Calculated properties

compound & symmetry & functional & mass density [g/cm³] & cohesive energy per atom [eV/atom] & electronic density of states at the Fermi level N(E$_F$) [per eV per atom] \\
\hline
HfZr$_2$NbAl$_3$ & P-6m2 & r2SCAN meta-GGA & 6.78 & 5.41 & 0.63 \\